{"formula": "ZrSnO4", "sg": "#13", "xc": "G0W0@r²SCAN", "calculated fundamental band gap from G₀W₀ [eV]": 5.73}
{"formula": "Sc4SbTe3", "sg": "#194", "xc": "r²SCAN+rVV10", "formation energy [eV atom⁻¹]": -1.33}
{"formula": "AgAl3As2Te2", "sg": "#5", "case": "(10-1) surface", "xc": "r²SCAN", "remark": "on (10−1), nearest to Al and Te", "r2SCAN dissociative adsorption energy of H2 (adjacent fragments) [eV]": -0.08}
{"formula": "ordered Hg0.5Zn0.5Se", "sg": "#122", "xc": "r²SCAN", "crystal density [g/cm^3]": 6.81, "energy relative to the most stable decomposition products [meV per atom]": 9, "atomization energy per atom [eV atom⁻¹]": 2.29}
{"formula": "Zn2GaPN4", "sg": "#31", "xc": "HSE06", "calculated bandgap [eV]": 3.70}
{"formula": "RbNaPbO3", "sg": "C2/c", "xc": "r²SCAN", "calculated bandgap [eV]": 1.59}
{"formula": "GeSi7O16", "sg": "P3121", "case": "interstitial Be", "xc": "r²SCAN, against HSE06's band edges", "position of the defect's donor level below E_CBM [eV]": 3.83, "deepest defect level measured from the nearest band edge [eV]": 3.47}
{"formula": "In31HfTe16S32", "sg": "P1", "xc": "r²SCAN+rVV10", "shear modulus μ [GPa]": 12, "elastic modulus (E) [GPa]": 30}
{"formula": "CaLa8Ir4", "sg": "#87", "xc": "r²SCAN", "cell volume per atom [Å³/atom]": 28.7}
{"formula": "Na2W2O7", "sg": "#36", "xc": "DD-r²SCANH with spin-orbit coupling", "calculated bandgap [eV]": 4.37}
{"formula": "LaOs2As2", "sg": "P4/nmm", "case": "no spin", "xc": "r²SCAN+rVV10", "crystal density [g/cm^3]": 12.07, "atomization energy per atom [eV atom⁻¹]": 6.02, "DOS(EF) [per eV per atom]": 0.52}
{"formula": "La3AgSnS7", "sg": "#173", "xc": "the study of doping limits (r²SCAN, against HSE06's band edges)", "depth of the n-type pinning level below the bottom of the conduction band [eV]": 1.08}
{"formula": "BiMoO4", "sg": "P-1", "xc": "a learned potential, on slabs that it relaxed and DFT didn't", "mean surface energy γ of the equilibrium morphology (slabs relaxed by ML force field, not by DFT) [J/m2]": 0.58, "Wulff area fraction of the main facet family from slabs relaxed with a machine-learning potential but not with DFT [%]": 14, "Wulff shape flatness (MLIP-relaxed slabs, no DFT relaxation)": 1.09, "elongation of the Wulff polyhedron based on surface slabs relaxed by a machine-learned force field instead of DFT": 1.13, "sphericity Ψ of the Wulff construction from slabs optimized with a machine-learned interatomic potential and not with DFT": 0.946}
{"formula": "Cr3C2", "sg": "#63", "case": "(130) surface", "xc": "r²SCAN", "surface energy σ [J/m2]": 1.96}
{"formula": "Ag3AsS4", "sg": "Pmn21", "xc": "derived from a search for surface states (r²SCAN+rVV10)", "semilocal Eg(surface)/Eg(bulk) [%]": 86}
{"formula": "Ce2NiGa10", "sg": "I4/mmm", "case": "(107) surface", "xc": "PET-MAD", "ΔE_ads of undissociated N2 (relaxed and computed with an ML potential) [eV]": -0.30}
{"formula": "ScTiSb", "sg": "#129", "xc": "r²SCAN+rVV10", "formation energy [eV atom⁻¹]": -0.83}
{"formula": "Bi3AlO6", "sg": "Cmc21", "case": "(110) surface", "xc": "DD-RSH-CAM, as a correction to r²SCAN", "remark": "the crystal distorts in a learned potential", "electron affinity (EA) from the DD-RSH-CAM hybrid functional [eV]": 2.14, "E_vac − E_VBM (DD-RSH-CAM, lowest-energy surface) [eV]": 6.75}
{"formula": "Cs7NaPd4I24", "sg": "#8", "xc": "HSEsol", "cell volume per atom [Å³/atom]": 40.1}
{"formula": "MgZn2Te3", "sg": "#9", "xc": "HSE06", "total magnetic moment per atom [Bohr magnetons per atom]": 0.00}
{"formula": "SrGa2Sb2O7", "sg": "#155", "case": "(0001) surface", "xc": "r²SCAN+rVV10", "ionization potential [eV]": 6.00}
{"formula": "Lu2TiO5", "sg": "#40", "xc": "r²SCAN", "cell volume per atom [Å³/atom]": 13.9}
{"formula": "Ca2Mn3O8", "sg": "#12", "xc": "r²SCAN+U", "remark": "the magnetic order is undecided", "total magnetic moment per atom [Bohr magnetons per atom]": 0.69}
{"formula": "MgCu2Ge2", "sg": "I4/mmm", "case": "(105) surface", "xc": "r²SCAN", "workfunction [eV]": 4.31}